## reaction Al(iPr-amd)I* → AlI* + iPr-amd* on Al-terminated θ-CuAl2(001), iPr-amd: N,N'-diisopropylacetamidinate
r2SCAN+rVV10//rev-vdW-DF2 results
remark: the same calculation in rev-vdW-DF2 missed its lab check
transition-state energy relative to the adsorbed reactant: 0.51 eV

## amorphous Si3N4 with surface densities of 4.3 NH2 and 4.3 NH per nm², reaction N-H* + SiH3(NSi2H6) → N-SiH3* + disilazane, slab cell with a surface area of 1.16 nm²
r2SCAN+rVV10 results
remark: not checked against measurements; its edge-sharing tetrahedra may be unusually reactive; one patch of a glass that a learned potential made; the slab has a lower form
E(adsorbed products) − E(separated reactants): -0.71 eV
energy of the separated products relative to the separated reactants: -0.24 eV
by-product desorption energy: 0.47 eV

## gaseous SiBr2, name: dibromosilylene
PBE0-D3(BJ)//ωB97X-D3(BJ) results
remark: not checked against measurements
vertical electron affinity EA_v: 1.28 eV
electron affinity (adiabatic): 1.55 eV
vertical detachment energy of the anion: 1.74 eV

## non-crystalline TiO2 with 4.1 surface OH groups per square nanometer, RuO4 adsorbed, 1.46 nm² supercell, gas pressure 10 Pa
transition-state theory on ωB97M-V//r2SCAN+rVV10 results
remark: not checked against measurements; one patch of a glass that a learned potential made
log10 of the fractional coverage of physisorbed or chemisorbed intact molecules in equilibrium with the gas at 250 °C, not counting reactions: -7.3

## gas-phase reaction Cr(CO)5(NH3) → Cr(CO)4(NH3) + CO
ωB97M(2)//PBE0-D3(BJ) results
remark: this method missed its lab check
BDE_298: 157.1 kJ/mol

## Ca and Hf co-doped wurtzite AlN (8.33% and 8.33% of cation sites, respectively), (0001)-oriented film at -2% biaxial strain, single Al40Ca4Hf4N48 special quasirandom structure
r2SCAN+rVV10 results
remark: not checked against measurements
longitudinal acoustic velocity along c (open circuit): 9.26 km s⁻¹

## bare Ru(0001), bis(ethylcyclopentadienyl)ruthenium adsorbed on a full inhibitor layer of (dimethylamino)trimethylsilane (bound by SiMe3(NMe2) → SiC5H14N* + ½ H2; 1.9 per nm²), less one molecule per cell,, 1.57 nm² cell
r2SCAN+rVV10 results
minimum interatomic distance between H of the adsorbed molecule and Ru of the substrate surface: 1.79 angstrom
shortest Ru(molecule)–Ru(surface) distance: 2.47 angstrom
precursor Ru height above the top non-hydrogen atom of the undisturbed layer: -2.6 angstrom
total Bader charge of the adsorbed molecule: -0.33 e

## interstitial H in amorphous In-Ga-Zn oxide (In:Ga:Zn = 2:2:1), 168-atom sample no. 7
HSE06 (relaxed in HSE06) + transition-state theory with r2SCAN prefactors results
remark: a learned potential made the glass; the activation energy is too high, to judge by measurements
log₁₀(D / cm² s⁻¹) in charge state +1 at 100 °C: -17.4
log₁₀(D / cm² s⁻¹) in charge state +1 at 200 °C: -14.0
log₁₀(D / cm² s⁻¹) in charge state +1 at 300 °C: -11.8
log₁₀(D / cm² s⁻¹) in charge state +1 at 400 °C: -10.3

## polar orthorhombic (Pca2_1) Hf0.5Zr0.5O2, Al on 6.25% of cation sites, Y on 6.25% of cation sites, compensating O vacancies on 3.12% of O sites, unstressed, disorder represented by a single Hf14Zr14Al2Y2O62 quasirandom cell
HSE06 results
remark: not checked against measurements
a lattice parameter: 5.239 angstrom
cell length b: 5.055 angstrom
lattice constant c: 5.071 angstrom

## Cu(100) (clean surface), ordered monolayer of the thiol C12H23F3S (R-SH → RS* + ½ H2, R = 12,12,12-trifluorododecyl), 1-molecule cell, 3.16 molecules/nm²
BEEF-vdW on rev-vdW-DF2 geometries results
remark: not checked against measurements; without the metal adatoms that real thiolates bind
reaction energy per molecule relative to the uncoated surface and gas-phase molecules (negative = favorable): -1.93 eV

## the reaction SiCl* + H* → HCl* + Si* on W(110)
r2SCAN+rVV10//rev-vdW-DF2 results
remark: the same calculation in rev-vdW-DF2 missed its lab check; only an estimate, as no saddle converged
activation barrier with respect to the separately adsorbed reactants: 2.58 eV

## (001)Si/SiO2 structure (model no. 3), O atom (bonded to 2 Si at 1.63 to 1.65 Å with an angle of 132°; 3.3 Å from the defect's centre; 1.7 Å into the amorphous SiO2 from the interface) at an O vacancy (charge 0; 0.4 Å into the Si from the interface) in a stack
PBEsol ΔSCF on HSE06 geometries results
remark: atoms' shifts narrowly missed their lab check; one small model of the interface
O 1s BE shift (reference: mean peak position inside the amorphous SiO2, defect absent): -0.76 eV
initial-state (IS) core-level shift ΔEIS of O 1s, with the mean binding energy inside the defect-free amorphous SiO2 taken as zero: 0.08 eV
total minus initial-state O 1s BE shift, both measured from the mean line inside the amorphous SiO2 with the defect absent: -0.84 eV